{"compound": "amorphous SiO2 with 4.1 F atoms/nm²", "system": "Cl atom (bonded to Si of the surface) of reacted BCl3 (split into BCl2 (on O) and Cl (on Si)), adsorbed at a surface density of 0.69 × 10¹⁴ per cm²", "method": "HSE06 ΔSCF on r²SCAN+rVV10 geometries", "remark": "not checked against measurements; one small patch, and a learned potential made the glass; the surface is metastable, as it has a lower form; other products may be lower", "Cl 2p3/2 binding energy shift relative to Cl bonded to B in gas-phase BCl3 [eV]": -0.84}
{"compound": "Ru(0001), with a quarter layer of O in hcp hollows (2×2)", "system": "Cl atom (bonded to 3 Ru of the surface) of reacted BCl3 (split into BCl2 (on O and Ru) and Cl (on Ru)), coverage 0.99 per nm²", "method": "RPBE ΔSCF on r²SCAN+rVV10 geometries", "remark": "not checked against measurements; other products may be lower", "Cl 2p3/2 binding energy plus the adsorbate-free surface's work function minus the 2p3/2 binding energy of Cl bonded to B in gaseous BCl3 [eV]": -2.92}
{"compound": "amorphous Al2O3 with 7.2 F atoms/nm²", "system": "Cl atom (bonded to Si, and to Al of the surface) of intact adsorbed SiH2Cl2, adsorbed at a surface density of 0.90 × 10¹⁴ per cm²", "method": "r²SCAN ΔSCF on r²SCAN+rVV10 geometries", "remark": "not checked against measurements; one small patch, and a learned potential made the glass; the surface is metastable, as it has a lower form", "Cl 2p3/2 binding energy shift relative to Cl bonded to Si in gas-phase SiH2Cl2 [eV]": 0.41, "initial-state component of the Cl 2p3/2 binding energy shift with respect to Cl bound to Si in gaseous SiH2Cl2 [eV]": 1.49, "core-hole screening part of the Cl 2p3/2 CLS relative to Cl bonded to Si in an isolated SiH2Cl2 molecule [eV]": -1.08}